Calculated properties

Within r2SCAN ΔSCF on r2SCAN+rVV10 geometries, a surface O atom (bonded to Si, and to Si of the adsorbate; 0.1 Å above the adsorbate-free surface's top heavy atom) beside the adsorbed product of the step O-SiMe2(NMe2)* + O3 → O-SiMe(NMe2)(OOOMe)* (earlier: SiMe2(NMe2)2 binds at O-H and loses NMe2 as HNMe2) on low-cristobalite SiO2 (101) facet terminated by single silanols at 4.9/nm² (at a coverage of 0.61/nm²) (remark: its lab check passed, but had no case like this; the product may have lower forms) is found to have an O 1s binding energy (referenced to the vacuum level of the adsorbate-free surface, calibrated to one measured line) of 537.76 eV, an O 1s chemical shift referenced to the substrate's own O 1s line of -0.21 eV, an initial-state term of ΔEB(O 1s) relative to the substrate line of -0.14 eV and a core-hole screening contribution to the O 1s BE shift relative to the substrate signal of -0.07 eV. Within HSE06 ΔSCF on r2SCAN geometries, a nearest-neighbor Cu_i–Y_Hf pair in baddeleyite-type hafnium(IV) oxide (charge 0, atom: O with 1 Cu at 1.96 Å, 2 Hf at 2.11 to 2.12 Å and 1 Y at 2.32 Å, 2.0 Å from the defect) (remark: such values missed their lab check) is found to have an O 1s core-level shift relative to the same site in the perfect crystal of 0.10 eV and an O 1s core-level binding energy shift relative to the average over O sites in the perfect crystal of -0.16 eV. Within RPBE on rescaled r2SCAN geometries, a substrate-free layer, 0.63 nm thick, parallel to the (10-11) plane of rhenium [P6_3/mmc] (conduction along [11-2-3] at 300 K, 6 layers of atoms, each face ending in Re and cut 0.35 Å above the layer beneath) (remark: not checked against measurements) is found to have a width-normalised ballistic conductance for a chemical potential shift of -0.2 eV of 7.81 G₀/nm, a width-normalised ballistic conductance for a chemical potential shift of -0.1 eV of 7.27 G₀/nm, a width-normalised ballistic conductance for a chemical potential shift of +0.1 eV of 7.08 G₀/nm and a width-normalised ballistic conductance for a chemical potential shift of +0.2 eV of 8.88 G₀/nm. Within LAK ΔSCF on r2SCAN geometries, a Zn atom (with a share of the trapped electrons; neighbours O at 1.94, 1.95 and 2.07 Å; nearest metal Zn at 2.42 Å; 4.34 Å from the defect) at interstitial H (charge -1; as a hydroxyl; nearest metals Zn at 2.4 Å, Zn at 2.4 Å, In at 2.6 Å, Zn at 2.7 Å and In at 2.9 Å) in amorphous ternary oxide containing indium and zinc in a mole ratio of 1 to 5 (remark: not checked against measurements; a learned potential made the glass; it may ionize in a larger cell; metals trap two of the electrons, and in HSE06 such forms are almost never as stable as charge +1; without the cell's charged background, about 0.2 eV higher per unit of positive charge) is found to have an EB(Zn 2p) − ⟨EB(Zn 2p, defect-free film)⟩ of -0.02 eV. Within ωB97M-V//ωB97X-D3(BJ), the gas-phase dissociative electron attachment e⁻ + ScCp2H → ScCp2⁻ + H (remark: not checked against measurements; a ground state's spin is unsure) is found to have a reaction threshold energy from thermochemistry at 0 K of 3.01 eV. Within r2SCAN, a nearest-neighbor H_i–Fe_Ga pair in α-gallium mononitride (total magnetic moment 5 μB for q = +1 and 4 μB for q = 0, metastable configuration at q = 0) (remark: such energies were too low in their lab check) is found to have an Eem for electron capture at q = +1 (vertical, if radiative) of 0.34 eV, a Franck-Condon photoionization energy for electron release from charge 0 of 1.82 eV, a vertical optical emission energy, defect to valence band, charge 0 before capture of 0.55 eV and a vertical excitation energy from the VBM to the defect level, initial charge state +1 of 2.03 eV. interstitial Si atom in the vicinity of the SiO2/Si3N4 interface (2.3 Å from interface 1 on the a-Si3N4 side, q = +2: 2 N neighbours, q = -2: 1 N + 3 Si neighbours) was studied in HSE06 (remark: one site in one model; includes a wider rearrangement of the stack; its rebonding leaves an atom further out short of a bond; this method missed its lab check), where its Hubbard U of the defect level, U_eff, with q = 0 as the middle charge state equals 0.51 eV. O adatom on Ru(0001) with 3.1 Me-amd per nm² preadsorbed (1.59 nm² cell, Me-amd: N,N'-dimethylacetamidinate) was studied in rev-vdW-DF2 (remark: this method missed its lab check on clean surfaces; the clean surface's cell may differ in width), where its coverage-induced change in adsorption energy from the clean surface (positive if weaker) equals 0.05 eV.